Ir2Si (Pnma), Au substituting for Si, 1 in 8 / GGA-PBEsol / density of states within about 0.4 eV of the Fermi level: 0.553 states/eV per atom
SnZrHf2S8 (No. 6), freestanding sheet, 1 layer / TM (remark: doubtful: it includes the strain energy of another functional's geometry) / formation energy: -1.3 eV per atom
AlCuV(100) surface (No. 129), 7.6 Å film / GGA-PBEsol / work function: 3.9 eV
HgZn5Se3Te3 (P3m1) / r²SCAN / calculated widest gap near the Fermi level: 0.727 eV / calculated gap between filled and empty levels: 0.727 eV
Zr5FePt2 (Pbam), (100) surface, 7.2 Å film / HSE / calculated band gap: 0.0 eV
In3S4 (No. 141), bismuth-for-indium substitution (4-fold site), 1 in 12 / r²SCAN / lattice constant a: 7.749 Å / lattice constant c: 11.40 Å / mean distance from the doped site to its 4 nearest neighbours: 2.724 Å / change in volume per atom: 1.530 %
Ca6Pd2Ge (P-62m), (10-10) surface, 20.1 Å film / r²SCAN / mean distance to the nearest neighbour: 2.963 Å / distance between the film's outermost nuclei: 19.09 Å / shortest distance between two atoms: 2.699 Å
Nb2CSe2, nitrogen-for-carbon substitution in a sheet, 1 in 9 / r²SCAN / work function: 5.2 eV
Cs2Fe2IBr5 (Cm) / r²SCAN / formation energy: -1.3 eV per atom
Ag2MgSiTe2S2 (No. 5) / GGA-PBEsol / electron effective mass: 0.15 electron masses
Be2Ge2P3Sb (C2) / GGA-PBEsol / volume: 19 Å³ per atom
Co2Fe3Mn(010) surface (No. 65), 11.9 Å film / HSEsol / density of states within about 0.2 eV of the Fermi level: 0.275 states/eV per atom / spin polarisation near the Fermi level: -23.77 % / largest spin moment on one atom: 3.655 μB
Co4NiAg3 (Cmmm) / PBEsol+DMFT / largest lasting moment of a d shell in the paramagnet: 1.563 μB / largest instantaneous moment of a d shell: 1.833 μB / mass enhancement of the quasiparticles: 6.599
Ga2ZnS2TeSe (No. 1) / GGA-PBEsol / formation energy: -0.6 eV per atom
ZrBaO3 (No. 140), vanadium-for-zirconium substitution, 1 in 8 / GGA-PBEsol / substitution energy: 3.5 eV
CuNiZr4(100) surface (No. 97), 13.1 Å film / GGA-PBEsol (remark: doubtful: the average over energy may be far from the value at the Fermi level itself, and can even change the other way) / density of states within about 0.2 eV of the Fermi level: 1.084 states/eV per atom
LaH2Cl (No. 166), freestanding sheet, 1 layer / rVV10 / ionization energy: 6.4 eV
Ti2TaIr, (110) film, about 9 Å thick, with Rh for the outermost Ir / BLYP / work function: 3.3 eV
Ti3SiO8 (No. 8), neutral titanium vacancy (5-fold site), 36-atom cell, from the pure elements / r2SCAN+rVV10 (remark: doubtful: it includes the strain energy of another functional's geometry) / formation energy: 15.5 eV
Ba2CN2BrI (No. 8), neutral iodine vacancy, 28-atom cell / DD-r2SCANH / calculated widest gap near the Fermi level: 3.405 eV / calculated gap between filled and empty levels: 1.912 eV / net spin moment of the cell: 1 μB / largest spin moment on one atom: 0.017 μB
Ga2In2PSb3 (No. 156), neutral indium on the antimony site (site 3 of 3), 32-atom cell, from the pure elements / OFR2 (remark: doubtful: it includes the strain energy of another functional's geometry) / formation energy: 1.1 eV
VP2S6 (No. 146), freestanding sheet, 1 layer / r2SCAN+D3(BJ) / work function: 6.2 eV
NiLa2S (No. 63) / HSE / calculated band gap: 0.0 eV
AgTiZr (No. 129) / LDA (remark: doubtful: it includes the strain energy of another functional's geometry) / formation energy: -0.1 eV per atom
FeZr2Sc, (001) thin film, about 8 Å thick (on the ordered crystal's own axes), with Co for the outermost Fe / r²SCAN / calculated band gap: 0.0 eV
WCaO4 (No. 15), barium-for-calcium substitution, 1 in 4 / optB88-vdW / calculated widest gap near the Fermi level: 4.226 eV / calculated gap between filled and empty levels: 4.226 eV
Cr2V (No. 139) / PET-OMat-S (machine-learned potential) / volume: 12 Å³ per atom
SrCu2In5 (C2/m), (001) surface, 8.1 Å film / LDA / surface energy: 0.9 J/m²
NaLiZnSe2 (C2/m), (110) surface, 7.6 Å film / GGA-PBEsol / ionization energy: 5.3 eV
SnWS4 (No. 12), freestanding sheet, 1 layer / rev-vdW-DF2 (remark: doubtful) / work function: 6.1 eV
GaAl2InP3As (No. 6) / PET-OMat-S (machine-learned potential) / volume: 23 Å³ per atom
KFrI2 (No. 166) / r2SCAN+SOC (remark: doubtful: it includes the strain energy of another functional's geometry) / formation energy: -1.8 eV per atom